cluster of 3 Mo atoms on α-cristobalite SiO$_{2}$(101) terminated by 2.4 OSi(CH3)3 and 2.4 OH groups per square nanometer, not reacted with the substrate | rev-vdW-DF2 (remark: the same calculation in r2SCAN+rVV10 missed its lab check; may include a change of the surface itself; an atom lies within the surface; the two forms lie at unlike depths, so it's no preference of shape; rests on an intact structure that is metastable against reacting with the surface; the program warned about an electronic state) | energy of the heaped or upright form relative to the flat-lying form: -0.44 eV